With the study of adsorption in HSE06 (starting from r²SCAN's structures), we obtain for the (001) facet of Hf3NiGe3 (space group C2/m) a S adsorption energy (HSE06) of -2.16 eV.

With r²SCAN+rVV10, we obtain for CaTl2 (space group P63/mmc) a mass density of 8.81 g/cm³, a decomposition energy ΔEd (compound minus competing phases) of 1 meV per atom, a crystal binding energy relative to isolated atoms of 2.69 eV atom⁻¹ and a density of states at the Fermi energy of 0.21 per eV per atom.

With HSE06+D3, we obtain for CuGa3As2Se2 (space group P-4m2) a heat of formation of -0.50 eV atom⁻¹.

With HSE, we obtain for Na2Te2O7 (space group Imma) a calculated bandgap energy of 2.69 eV.

With r²SCAN, we obtain for TiCuSi (space group Pnma) a spin polarization P of the electric current (P < 0 for minority spin) of 0.00 %, a min. plasma freq. over all directions of 2.29 eV, a largest plasma energy ħω_p along any direction of 3.21 eV, a resistivity–mean free path product of 18.7 10⁻¹⁶ Ω m², a resistivity times electron mean free path along the axis where the product is smallest of 13.2 10⁻¹⁶ Ω m² and a (ρλ)_max (worst axis) of 23.8 10⁻¹⁶ Ω m².

With MS2, we obtain for PdCu3Ga8 (space group Pm-3m) a heat of formation of -0.21 eV atom⁻¹.

With r²SCAN, we obtain for La4Sc4CO10 (space group C2/m) a net magnetization of 0.00 μB per atom.

Calculations on Sr3W2O9 (space group C2/c) with r²SCAN yield an incompressibility of 107 GPa.

With r²SCAN+rVV10, we obtain for TiV2O4 (space group Fd-3m) a shear modulus of 62 GPa and an elastic modulus (E) of 168 GPa.

With r²SCAN, we obtain for a dilute Ta dopant in TaW15B16 (space group C2) an enthalpy of solution of the dopant of -1.46 eV, a dissolution energy per dopant atom at saturation of 0.01 eV, an impurity relaxation volume Ω_rel of 1.5 Å3 and a vacancy–solute binding energy Eb of -0.19 eV.

With r²SCAN, we obtain for Mg2Co2I (space group P63/mmc) a net magnetization of 0.00 μB per atom.

With GGA-PBEsol, we obtain for Zr5C3N2 (space group R-3m) a net magnetization of 0.00 μB per atom.

Calculations on the point defect B(i) in Sc5Zr3N8 (space group R-3m) with r²SCAN yield a net spin moment change of the simulation cell after inserting one boron atom of 0.00 Bohr magnetons.

Calculations on the (10-11) surface of SrAl2Si2 (space group P-3m1) with r²SCAN yield a surface formation energy of 0.62 J/m².

With r²SCAN+rVV10, we obtain for SrBe3O4 (space group P-62c) a mass density of 3.67 g/cm³, a decomposition energy ΔEd (compound minus competing phases) of -4 meV per atom and a crystal binding energy relative to isolated atoms of 6.16 eV atom⁻¹.

With r²SCAN, we obtain for Lu2Ni2GaGe3 (space group Amm2) a calculated bandgap energy of 0.00 eV.

Calculations on Li5FePd6 (space group Immm) with r²SCAN yield a heat of formation of -0.37 eV atom⁻¹.

In the lab, PtS2 (P-3m1) shows a formation enthalpy of -26 kcal/mol, or -0.376 eV/atom (298 K). Calculations on PtS2 (platinum disulfide) (space group P-3m1) with vdW-DF-cx yield a heat of formation of -0.41 eV atom⁻¹.

Calculations on Ba2CuO2Cl (space group R-3m) with r²SCAN+rVV10 yield a hole polaron level depth (ε_pol − E_VBM) of 1.05 eV and a self-trapped hole (STH) binding energy of 0.46 eV.

Calculations on the (101) facet of YZr3N4 (space group C2/m) with the study of a molecule's splitting in DFT (r²SCAN, on a path from the gas that only a learned potential relaxed) (remark: on (101)) yield a r2SCAN E_act for surface dissociation of H2O (gas-phase initial state) of 0.00 eV.

With HSE06, as a correction to r²SCAN+rVV10, we obtain for the (110) surface of Ga4SnSb2Te (space group I-42m) an ionization potential from the HSE06 hybrid functional of 4.75 eV and a HSE06 electron affinity of 3.98 eV.

With r²SCAN, we obtain for the (010) facet of Tb(SeO3)Cl (space group Pnma) (remark: about 0.4 eV more on a face of like energy; 4f levels left out) a semilocal electron affinity χ = E_vac − EC of 2.61 eV and a semilocal ionisation potential IP = E_vac − EV of 7.74 eV.

With HSE, we obtain for CsPrMnTe3 (space group Cmcm) (remark: 4f levels left out) a calculated smallest direct gap of 2.22 eV.

With HSE, we obtain for CuCdGaS3 (space group I-42d) a calculated smallest direct gap of 1.85 eV and a calculated band gap with SOC of 1.85 eV.